Ni in Fm-3m, no. 225, freestanding 1.21-nm-thick (100)-oriented thin film, 7-layer slab / r2SCAN on rescaled PBEsol geometries / maximum magnetic moment per atomic site: 0.81 Bohr magnetons / minimum atomic magnetic moment m_min (negative when opposite to the largest moment): 0.74 Bohr magnetons / net total of the atom-resolved magnetic moments (7-atom cell): 5.34 Bohr magnetons
a-In–Ga–Zn–O with cation ratio In:Ga:Zn = 5:1:3, In atom (with a share of the trapped electrons; neighbours O at 2.20, 2.22, 2.23 and 2.25 Å; nearest metal In at 2.91 Å; 1.82 Å from the defect) at an O vacancy with one H 2.5 Å away (charge -1; as H on metal; the missing O was bonded to 2 In, 1 Ga and 1 Zn; the metals nearest to the vacant site are In at 1.8 Å, In at 1.9 Å, In at 2.7 Å, In at 3.3 Å and Ga at 3.6 Å) / r²SCAN (remark: such values missed their lab check, which had only other elements; a learned potential made the glass; it may ionize in a larger cell; metals trap two of the electrons, and in HSE06 such forms are almost never as stable as charge +1) / ¹¹⁵In quadrupolar coupling constant C_Q: 237 MHz / electric-field-gradient (EFG) asymmetry η: 0.65
gas-phase dissociative electron attachment e⁻ + SbMe2(NEt2) → SbMe(NEt2)⁻ + CH3 / r2SCAN-D4//ωB97X-D3(BJ) (remark: not checked against measurements) / minimum energy thermochemically required for the reaction at 0 K: 1.29 eV
solid Mn(C11H25NPTe)2 (C11H25NPTe has SMILES CC(C)[N-]P(=[Te])(C(C)(C)C)C(C)(C)C), molecular crystal, space group P21/c, 4 formula units per primitive cell / PBE0-D4//rev-vdW-DF2 (remark: the same calculation in rev-vdW-DF2 missed its lab check on differences between like compounds; the crystal's bond lengths may be wrong, to judge by measurements) / energy of sublimation in the static-lattice approximation: 132.9 kJ/mol / Δ_subH at 298 K (approximated by static Δ_subE − 2RT): 127.9 kJ/mol / D4 contribution to ΔE_sub (static): 153.2 kJ/mol
amorphous indium gallium oxide with an atomic In:Ga ratio of 2:1, In atom (bonded to 5 O; 3.83 Å from the defect) at interstitial H (charge -1; as a hydroxyl; nearest metals In at 2.1 Å, In at 2.4 Å, In at 2.4 Å, In at 2.7 Å and In at 2.8 Å) / LAK on r2SCAN geometries (remark: such values missed their lab check, which had only other elements; a learned potential made the glass; the structure isn't a minimum in HSE06; it may ionize in a larger cell; metals trap two of the electrons, and in HSE06 such forms are almost never as stable as charge +1; the sign means little, as η is near 1) / ¹¹⁵In quadrupolar coupling constant C_Q: 163 MHz
B-Nb2O5 in C2/c, Ba on Nb's site, with the pure elements as reservoirs / rev-vdW-DF2 with HSE06 band edges (remark: not converged with the cell's size; not checked against measurements) / E_form (E_F at midgap): 5.72 eV / equilibrium charge state for a mid-gap Fermi level: -3 e
borophosphosilicate glass with three B and two P to 14 Si (modelled as Si28B6P4O75), reaction Si-O + HCl → Si-Cl + H-O of one molecule with one Si-O bond, at the bond with the lowest transition state found / r2SCAN on r2SCAN+rVV10 geometries (remark: barely checked against measurements; the glass is a bond-switching model; probably about 0.2 eV too low, to judge by coupled cluster on molecules; a higher saddle may lie on the way) / activation energy E_a from the lowest-energy pre-reaction state at the bond: 1.36 eV
H2 adspecies on the Al termination of Ni2Al3(10-11) / RPBE//rev-vdW-DF2 (remark: the same calculation in rev-vdW-DF2 missed its lab check) / E_ad (negative = bound): 0.01 eV
interstitial H in amorphous In-Sn-Zn oxide (In:Sn:Zn = 1:1:1), charge -1, as a hydroxyl whose O is bonded to Sn at 2.12 Å, In at 2.14 Å, with the next O 1.82 Å from H / r²SCAN (remark: a learned potential made the glass; this method's wavenumbers just missed their lab check) / ω(O-H), harmonic stretch: 3383 cm⁻¹ / oxygen–hydrogen bond length: 0.981 Å / H Bader charge: 0.63 e
oxidation of Si(SiH3)(SnH3)(OH)-SiH3 (a cluster analogue of SiGeSn) at its Si-Si linkage by H2O2 in aqueous media, extra explicit H2O: 3, etchant: 1 mol/L, reaction type: multistep oxidation / PBE0-D3(BJ)/SMD//B3LYP-D4 (remark: this method missed its lab check; the change with temperature is unreliable) / log10 of the per-bond transition state theory rate in s⁻¹ at 80 °C in 1 M etchant: -3.1
clean Ru(0001) surface, band of the skeletal bend at C bonded to O and W (mixed with the skeletal bend at C bonded to O, two Ru and W; skeletal bend at W bonded to five C and four Ru; the lower in wavenumber of 2 such; 2 modes per cell) at the reacting site after the step W(CO)6 → W(CO)5* + CO*, A_cell = 1.0 nm² / GGA-PBEsol (remark: such values missed their lab check in r2SCAN+rVV10; the product may have lower forms) / intensity-weighted mean harmonic frequency: 363 cm⁻¹
OH-terminated m-ZrO2(-111) (4.5 bridging OH nm⁻²), surface Zr atom (bonded to 6 O, and to O of the adsorbate; 1.2 Å below the adsorbate-free surface's top heavy atom) beside intact adsorbed Hf(MeCp)2Me(OMe), adsorbate coverage of 0.75 per nm² / PBEsol ΔSCF on r2SCAN+rVV10 geometries (remark: its lab check passed, but had no case like this; its calibration, in a metal, may not carry over; less sure for a transition metal in a compound) / Zr 3d5/2 core-level binding energy (CLBE, from the surface's pre-adsorption vacuum level, aligned to one measured peak): 186.10 eV
scission of surface-bound CH3OH into surface-bound CH3 and OH on the Hf/N termination of HfN(100) / rev-vdW-DF2 (remark: not checked against measurements) / energy change of the surface reaction, each species adsorbed on its own: -2.03 eV
arsenic dangling bond backed by one indium and two gallium atoms in the vicinity of the Al2O3/In0.5Ga0.5As(110) interface, 1.0 Å into the In0.5Ga0.5As from interface 1, the upper (110) face of In0.5Ga0.5As against Al2O3, total charge 0, reaction: among the atoms of As• + HCl, a step that breaks As-Ga, Al-O, Al-O, Al-O, Al-Cl and O-H and forms As-Cl, Ga-O, Al-O, Al-H, O-Al, Al-O and Al-H / r2SCAN+rVV10 (remark: one path at one site in one model; may include a change elsewhere in the stack; the reactants have a lower arrangement; not checked against measurements) / energy of the initial state with respect to the neutral dangling bond plus free HCl: -0.09 eV
a-In–Ga–Zn–O with cation ratio In:Ga:Zn = 1:3:2, O atom (bonded to 1 In, 1 Ga and 1 Zn; 3.04 Å from the defect) at an O vacancy (charge +2; the missing O was bonded to 2 In, 1 Ga and 1 Zn; nearest metals Zn at 2.2 Å, In at 2.3 Å, In at 2.3 Å, Ga at 2.9 Å and Ga at 3.2 Å) / LAK on r2SCAN geometries (remark: such values missed their lab check; a learned potential made the glass) / ¹⁷O C_Q: 3.64 MHz
reaction Al(C2H5)2(dmap)* → Al(C2H5)(dmap)* + C2H5* on Al/Cu-terminated θ-CuAl2(101), dmap: 1-dimethylamino-2-propoxide / rev-vdW-DF2 (remark: this method puts whole depositions too far uphill) / energy change of the surface reaction, each species adsorbed on its own: -0.41 eV